First-principles data

| crystal | case | method | remark | result |
|---|---|---|---|---|
| interstitial chlorine near the interface between amorphous SiO2 and the underlying amorphous InGaZnO4 | amorphous InGaZnO4 layer, 0.1 Å away from interface 2, bonded to 1 oxygen when the charge is +1, and to 1 indium and 1 silicon when it is -1 | r2SCAN | one site in one model; the glass itself may hold the carrier; the same calculation in HSE06 missed its lab check | (+1/-1) charge transition level above the a-InGaZnO4 VBM 0.58 eV |
| Mo substituting for Al near the a-Al2O3/a-InGaZnO4 interface | 4-coordinated site (all O) in amorphous Al2O3, 0.6 Å away from interface 2 | TASK | one site in one model; includes a wider rearrangement of the stack; not converged with the cell's size; the same calculation in HSE06 missed its lab check | (+2/+1) charge transition level above the a-InGaZnO4 VBM 2.10 eV |